Q: What does DFT-r2SCAN give for HfVAl [Imma, orthorhombic]?
A: The crystallographic density Dx is 8.16 g/cm3.

Q: What does r²SCAN+rVV10 give for Cs₂RbI₃ [P-3m1, trigonal]?
A: The convex hull distance ΔE_hull is 29 meV/atom, the cohesive energy Ec is 2.87 eV/atom, the crystallographic density Dx is 3.77 g/cm3 and the formation enthalpy with spin-orbit coupling is -1.730 eV/atom.

Task: estimate the DFT-r2SCAN result for Sc4PdZnGa2 [R-3m].
Answer: real permittivity ε′ at 633 nm 1.8 and imaginary part of the relative permittivity at 633 nm 17

Q: What does DFT-r2SCAN give for the 99Ru Mössbauer spectrum of Nb₂Ru₅GeB₂ [P4/mbm, tetragonal]?
A: The average isomer shift relative to Ru metal is -0.24 mm/s.